1. Y3Cu2 (Cmmm): HSE (remark: doubtful: it includes the strain energy of another functional's geometry) E_f -0.18 eV atom⁻¹
2. Ag3Al7 (C2/m): HSE calculated electronic band gap 0.00 eV
3. HfCuZn (P-62m), (10-10) surface, 5.8 Å film: r2SCAN+SOC (remark: doubtful: it includes the strain energy of another functional's geometry) surface energy γ 2.33 J/m^2
4. SrIrZnSn (R3m): r2SCAN+SOC E_f -0.45 eV atom⁻¹
5. Mg2AuSn (P4/mmm), Ni_Au, 1 in 8: GGA-PBEsol substitutional energy 1.09 eV
6. Ca2Ni (Pnma), (010) surface, 5.9 Å film: GGA-PBEsol calculated electronic band gap 0.00 eV
7. K3In2Br5 (I4/mmm), In_K[0] (site 1 of 2), 30-atom cell: AM05 calculated maximum bandgap in the neighbourhood of the Fermi energy 1.840 eV, calculated ε(lowest unoccupied) − ε(highest occupied) 1.840 eV
8. CaLaCuSSe2 (Cmcm): r²SCAN lattice parameter a 4.055 angstrom, b 12.95 angstrom, lattice parameter c 10.98 angstrom
9. Ca2Ti2SO5 (Fmm2): BEEF-vdW (remark: doubtful) electron effective mass m* 2.18 m_e
10. Na2MnSnSe4 (P-4), neutral Cu interstitial, 32-atom cell: r2SCAN+rVV10 (remark: doubtful) net spin magnetization integrated over the cell 0.333 μB, largest single-site spin moment (m_max) 4.384 μB
11. Mg4IrPtIn2 (P-6m2), (11-20) surface, 11.5 Å film: r2SCAN+SOC (remark: doubtful: it includes the strain energy of another functional's geometry) surface energy γ 1.12 J/m^2
12. Ca5Si2Bi (Fmmm), Vac_Ca[0] (9-fold site), 32-atom cell: HSE average DOS within approximately ±0.4 eV of the Fermi level 0.193 states/eV per atom
13. CsFeCl4 (Pnma), Vac_Fe[0], 24-atom cell, from the pure elements: r2SCAN+rVV10 (remark: doubtful: it includes the strain energy of another functional's geometry) ΔEf 5.54 eV
14. BaSi4O9 (P-6c2), Se substituting for Si (6-fold site), 1 in 8: HSE (remark: doubtful: it includes the strain energy of another functional's geometry) substitutional energy 8.58 eV
15. Co2B (I4/mcm): PBEsol+DMFT largest screened d-shell local moment in the paramagnetic phase 0.432 μB, instantaneous d-shell moment (maximum over sites) 1.483 μB
16. ordered Ga0.4Al0.6N (C2/m), (100) surface, 9.8 Å film: r²SCAN surface energy γ 1.85 J/m^2